DFT results

At the r²SCAN level, a freestanding 0.76 nm (100) film of Rh (Fm-3m) (4 layers of atoms, upper face decorated with ordered hydrogen adatoms at an areal density of 6.9 nm⁻²) (remark: this method missed its lab check on elements' work functions; magnetic here, unlike the bulk, perhaps spuriously) shows an electron work function W, mean of the top and bottom sides of 5.23 eV.